When LaCuBi<sub>2</sub> (P4/nmm, #129) (compare: mixture) is calculated with PBE against the same mixture, the formation energy from competing phases (GGA-PBE) is -21 meV per atom.

When GdY<sub>3</sub>Au<sub>4</sub> (Im-3m, #229) is calculated with DFT (r2SCAN), the largest local moment is 7.16 μB, the magnetisation μ<sub>0M</sub> is 0.45 T, the absolute value of the spin polarization at E<sub>F</sub> is 4 % and the energetic preference for ferromagnetism over the lowest-lying alternative ordering is 25 meV per magnetic atom.

We ran hybrid DFT (HSE06) on Cs<sub>2</sub>KOF (P-1, #2) and found that its theoretical E<sub>gap</sub> is 2.6 eV.

When Sm<sub>3</sub>Tl<sub>4</sub> (R-3, #148) is calculated with DFT (PBE) (remark: 4f moments left out), the magnetic moment is 0.0 μB per atom.

When Sc3OsC4 (Immm) is calculated with DFT (r2SCAN), the shear modulus is 127 GPa and the tensile modulus is 316 GPa.

We ran r2SCAN+rVV10 on K2PdBr4 (P4/mmm) and found that its theoretical density is 3.68 g/cm3, its energy relative to competing phases is -18 meV per atom and its E<sub>coh</sub> is 3.05 eV/atom. Experiment gives it a density of 3.559 g/cm³.

We ran DFT (r2SCAN) on Sr2NbN3 (C2/c) and found that its theoretical density is 4.85 g/cm3 and its energy relative to competing phases is -203 meV per atom.

When VMn<sub>2</sub>Sb<sub>3</sub> (P6<sub>3</sub>/mcm, #193) is calculated with DFT (r2SCAN), the shear modulus is 34 GPa and the tensile modulus is 88 GPa.

When NaFeZr<sub>2</sub>F<sub>11</sub> (C2/m, #12) is calculated with DFT (r2SCAN), the largest local moment is 3.44 μB, the magnetisation μ<sub>0M</sub> is 0.00 T and the energetic preference for ferromagnetism over the lowest-lying alternative ordering is -1 meV per magnetic atom.

When SrCuSi<sub>2</sub>O<sub>6</sub> (P-1, #2) is calculated with DFT (r2SCAN), the formation energy is -2.7 eV/atom.

When NaLaAu<sub>2</sub> (Cmcm, #63) is calculated with DFT (PBE), the magnetic moment is 0.0 μB per atom.

We ran DFT (r2SCAN) on CsSrCl<sub>3</sub> (P2<sub>1</sub>3, #198) and found that its bulk elastic modulus is 21 GPa.

We ran r2SCAN+D4 on LiBH<sub>4</sub> phase III and found that its theoretical density is 0.74 g/cm3 and its energy relative to competing phases is 20 meV per atom. Experiment gives LiBH4 (Pnma) a density of 0.68 g/cm³.

When GeBr<sub>3</sub> (C2/m, #12) is calculated with HSE06+D3, the V/N is 34 Å3/atom.

When YTa<sub>2</sub>Os<sub>3</sub> (P4mm, #99) is calculated with DFT (r2SCAN), the V/N is 17 Å3/atom.

When V<sub>2</sub>H (P4<sub>2</sub>/m, #84) is calculated with DFT (r2SCAN), the magnetic moment is 0.0 μB per atom.

We ran DD-r2SCANH with spin-orbit coupling on Ca<sub>2</sub>BrCl<sub>3</sub> (I2<sub>1</sub>2<sub>1</sub>2<sub>1</sub>, #24) and found that its excess of the smallest direct bandgap over the fundamental bandgap at the DD-r2SCANH level is 0.00 eV.

We ran DFT (r2SCAN) on Na<sub>3</sub>Fe<sub>2</sub>CuAs<sub>3</sub> (Cmme, #67) and found that its magnetic moment is 0.0 μB per atom.

We ran r2SCAN+rVV10 on Cs<sub>3</sub>MnCl<sub>5</sub> (I4/mcm, #140) and found that its largest local moment is 4.22 μB, its magnetisation μ<sub>0M</sub> is 0.00 T and its energetic preference for ferromagnetism over the lowest-lying alternative ordering is 0.0 meV per magnetic atom.

When YBiV<sub>2</sub>O<sub>8</sub> (I-4m2, #119) is calculated with DFT (r2SCAN), the theoretical density is 5.29 g/cm3, the energy relative to competing phases is 5 meV per atom and the E<sub>coh</sub> is 5.91 eV/atom.

We ran DFT (PBE) on CrMn2Fe2B5 (Cmcm) and found that its formation energy is -0.4 eV/atom.

We ran DFT (PBE) on NdCd<sub>2</sub> (Fd-3m, #227) and found that its V/N is 26 Å3/atom.

We ran DFT (r2SCAN) on thiospinel Ni2CoS4 (Fd-3m) and found that its theoretical density is 4.71 g/cm3, its energy relative to competing phases is 38 meV per atom, its E<sub>coh</sub> is 4.18 eV/atom and its electronic density of states at the Fermi level N(E<sub>F</sub>) is 0.39 per eV per atom.

We ran r2SCAN+rVV10 on TlAuF<sub>4</sub> (I4/mcm, #140) and found that its shear modulus is 8 GPa and its tensile modulus is 21 GPa.